First-principles data

MS1 run on RbCeSe2 (R-3m) finished: calculated bandgap energy = 0.9 eV
HSE06 run on tetragonal Y3ScAl4 (P4/mmm), (110) slab, thickness t = 12.4 Å finished: calculated bandgap energy = 0.0 eV
HSE06 run on Sr2OTe (Cmcm) finished: calculated bandgap energy = 2.3 eV
HISS run on MoVC2, (10-10) film, about 10 Å thick, with B for the outermost C finished: calculated bandgap energy = 0.0 eV
PBEsol run on trigonal Ba6Mg6AsP5H6 (P31m) finished: calculated bandgap energy = 1.6 eV
HSE06 run on monoclinic CuInSTe (Cc), (010) slab, thickness t = 12.4 Å finished: calculated bandgap energy = 1.6 eV
AM05 run on CsAsS3 (Immm) finished: calculated bandgap energy = 1.6 eV
r2SCAN+D3(BJ) run on Ti3Se2 (I4/mmm), sheet, 2 layers finished: calculated bandgap energy = 0.0 eV
HSE06 run on tetragonal TaZn8 (I4/mmm), (100) slab, thickness t = 16.3 Å finished: calculated bandgap energy = 0.0 eV
HSE06 run on hexagonal FeCoSi (P-62m), (10-10) slab, thickness t = 15.2 Å finished: calculated bandgap energy = 0.0 eV
HISS run on tetragonal Hf2Ni2Sn (P42/mnm), (100) slab, thickness t = 3.5 Å finished: calculated bandgap energy = 0.0 eV
HSE06 run on hexagonal La2Zn3Al6 (P-62m) finished: calculated bandgap energy = 0.0 eV